Simulation summary

| Crystal | System | Theory | Remark | Result |
|---|---|---|---|---|
| a free-standing (101) film of 5 cation layers cut from tetragonal (P42/nmc) HfO2 | indexed on a 3.6 × 3.6 × 5.2 Å cell, with 4 HF taken up on each face per 45 Å² cell | r2SCAN+rVV10 | not checked against measurements; it may have no barrier to the lower form; sensitive to the arrangement of H; only metastable | mean bond length of F bound to 1 cation (at the face with the lower vacuum level) 2.00 Å; mean Bader charge of F bound to 1 cation (at the face with the lower vacuum level) -0.74 e; average M–F_2c bond length at the lower-vacuum-level surface 2.13 Å; mean net Bader charge of F with 2 nearest-neighbor cations at the face with the lower E_vac -0.77 e; average M–F_3c bond length at the lower-vacuum-level surface 2.31 Å; mean net Bader charge of F with 3 nearest-neighbor cations at the face with the lower E_vac -0.78 e |
| freestanding Hf0.5Zr0.5O2 membrane with (112) faces and 8 cation layers, derived from the tetragonal P42/nmc polymorph | indices defined for lattice constants 3.6, 3.6, 5.2 Å, hafnium and zirconium occupying alternate planes, double-sided adsorption with 1 HF per side in a 37 Å² cell | r2SCAN+rVV10 | not checked against measurements; it may have no barrier to the lower form; sensitive to the arrangement of H; only metastable | mean bond length of F bound to 1 cation (at the face with the higher vacuum level) 1.94 Å; mean Bader charge of F bound to 1 cation (at the face with the higher vacuum level) -0.72 e; ⟨M–O⟩ bond length of 3-coordinated O at the higher-vacuum-level termination 2.09 Å; mean atoms-in-molecules (AIM) charge per O atom bonded to 3 cations at the face whose vacuum level lies higher -1.30 e; mean bond distance of OH attached to 1 cation on the side with the higher vacuum level 1.92 Å; ⟨q_Bader⟩ for OH coordinated by 1 cation on the higher-E_vac surface -0.61 e |
| isolated slab with 6 metal-atom layers built from bulk P21/c ZrO2 in the (001) orientation | F substituted for O at 2 F per O, 2 O replaced per 27 Å² on each face | r2SCAN+rVV10 | not checked against measurements | average bond length of surface F bonded to 1 cation 1.89 Å; mean Bader charge on surface fluorine atoms coordinated to 1 cation -0.65 e; ⟨dM–F⟩ for surface μ_2-F 2.10 Å; Bader partial charge averaged over surface fluorine atoms bridging 2 cations -0.75 e; ⟨dM–O⟩ for surface μ_3-O 2.11 Å; Bader partial charge averaged over surface oxygen atoms bridging 3 cations -1.31 e |